Calculated properties

[r2SCAN] VMn2P (Fm-3m): E_form = -0.35 eV per atom
[r2SCAN+rVV10] Zr6BeI12 (R-3): mass per unit volume = 5.55 g/cm^3, decomposition energy ΔE_d (compound minus competing phases) = -46 meV/atom, cohesive energy (E_coh) = 4.06 eV per atom
[r2SCAN] CsCl-type LaZn (Pm-3m): mass per unit volume = 6.41 g/cm^3, decomposition energy ΔE_d (compound minus competing phases) = -11 meV/atom, total DOS at the Fermi energy = 0.98 per eV per atom
[PBE] CdTlBr3 (Pnma): net spin moment = 0.00 μB/atom